Calculated properties

At the DFT (r2SCAN) level, Ni3Al4O9 (C2/m) shows a ρ of 4.74 g/cm3, an E<sub>compound</sub> − E<sub>competing</sub> phases of 26 meV/atom and a cohesive energy per atom of 5.86 eV atom⁻¹.

According to DFT (r2SCAN), LiTi17Ta3C14O10 (P-3m1) has a heat of formation of -1.74 eV atom⁻¹.

According to DD-RSH-CAM, calcium magnesium orthosilicate olivine has a computed energy by which the lowest direct gap exceeds the band gap with the DD-RSH-CAM functional of 0.00 eV.

According to RPBE, the (001) surface of MgNi8Zn11Ge4 (Imm2) (remark: on the Ni2Zn side of (001), C next to Ni, O to Mg, Ni and Zn) has a RPBE energy of CO<sub>2</sub> fragments coadsorbed on neighboring sites of -0.10 eV.

According to r²SCANh, triclinic Be<sub>8</sub>GeTe<sub>12</sub>Zn<sub>3</sub> (P1) has a V/N of 24.9 Å^3/atom.

At the DFT (r2SCAN) level, monoclinic NaSrBO<sub>3</sub> (sodium strontium orthoborate) (P2<sub>1</sub>/c) shows a modulus of elasticity in shear of 40 GPa and an E-modulus of 104 GPa.

According to RPBE, a (20-1) slab of monoclinic WAs<sub>2</sub> (tungsten diarsenide) (C2/m) has an E<sub>ad</sub> of H using RPBE of -0.08 eV, an E<sub>ads</sub> of OH (RPBE) of 0.31 eV and a H adsorption energy minus OH adsorption energy (RPBE) of -0.39 eV.

At the r²SCAN+rVV10 level, Ca2Hg5In (Pmmn) shows a heat of formation of -0.45 eV atom⁻¹.

According to r²SCAN+U, rhombohedral Mn<sub>2</sub>O<sub>6</sub>ScTa (R3) has a computed lowest direct bandgap of 3.55 eV.

At the r²SCAN+rVV10 level, tetragonal Ni<sub>2</sub>Sc<sub>2</sub>SnTe (I-42d) shows a heat of formation of -0.90 eV atom⁻¹.

At the DFT (r2SCAN) level, tetragonal CaCo<sub>7</sub>Si<sub>3</sub> (P4/nmm) shows a surface energy weighted by Wulff facet area fractions of 0.89 J/m^2, a dominant facet family's share of the equilibrium crystal shape (ECS) area of 68 %, an ECS flatness of 3.96, an elongation of the equilibrium crystal shape of 1, a sphericity (Wulff construction) of 0.66 and a formation energy E<sub>f</sub> of 5 nm NPs of -0.184 eV atom⁻¹.

At the the study of adsorption in BEEF-vdW (on RPBE's structures) level, the (001) surface of TaNi2Pd (P21/m) (slab: large) shows a Bayesian error estimate σ for the adsorption energy of carbon (BEEF-vdW) of 0.27 eV, a Bayesian error estimate σ for the adsorption energy of oxygen (BEEF-vdW) of 0.17 eV and a spread of the difference between the C* and O* binding energies across the BEEF-vdW ensemble of 0.37 eV.